1. double perovskite Ba2CuOsO6, (001) biaxial strain, ε = -3%: HSE06 hybrid DFT (remark: doubtful: the run may have ended in a false, metastable or unconverged electronic or spin state) maximum spin magnetic moment on a single atom 1.304 μB
2. trigonal LiCrS2 (space group P-3m1): DFT-LDA (remark: not the ground state) maximum spin magnetic moment on a single atom 2.710 μB; vs lab value: ordered moment = 2.26 μB (for Cr, powder neutron diffraction)
3. rhombohedral CsOsF6 (space group R-3m), uniaxial strain ∥ [1-100]: +0.5%: TPSS maximum spin magnetic moment on a single atom 1.408 μB
4. monoclinic BaMnSb2O8 (space group C2/m): HSE06 hybrid DFT maximum spin magnetic moment on a single atom 2.932 μB
5. orthorhombic CsErCdTe3 (space group Cmcm), uniaxial [001] strain of +1.5%, laterally clamped: HSE06 hybrid DFT maximum spin magnetic moment on a single atom 3.004 μB
6. monoclinic UCu2P2O10 (space group C2/m): HLE17 maximum spin magnetic moment on a single atom 0.605 μB
7. Zr4V5 (space group I4/mmm), spins alternating (001) planes: DFT (PBEsol) (remark: doubtful) maximum spin magnetic moment on a single atom 0.588 μB
8. Mn3SO8 (space group P2): HSE06 hybrid DFT (remark: not the ground state) maximum spin magnetic moment on a single atom 3.772 μB
9. trigonal Gd2S2Te (space group P-3m1), with the lattice vectors of Ac2S2Te: CAM-B3LYP maximum spin magnetic moment on a single atom 6.876 μB
10. TiOF (space group P41212): HSEsol maximum spin magnetic moment on a single atom 0.745 μB
11. orthorhombic Mn2HfTeO8 (space group Cmmm): HSE06 hybrid DFT maximum spin magnetic moment on a single atom 3.242 μB
12. MnRh2WO8 (space group Cmmm), -1.2% biaxial strain in the (100) plane: HSE06 hybrid DFT maximum spin magnetic moment on a single atom 3.033 μB
13. tetragonal Na3MoO4 (space group I-42m), with the lattice vectors of Na3CrO4: DFT (PBEsol) maximum spin magnetic moment on a single atom 0.601 μB
14. tetragonal K2MoOCl5 (space group I4mm), uniaxial [100] strain of -3%, laterally clamped: HSE06 hybrid DFT maximum spin magnetic moment on a single atom 0.901 μB
15. orthorhombic SnVF5 (space group Immm), AFM, alternating (001) planes: HSE06 hybrid DFT maximum spin magnetic moment on a single atom 1.634 μB
16. tetragonal Cs2MoBr5I (space group I4mm): mBEEF maximum spin magnetic moment on a single atom 1.775 μB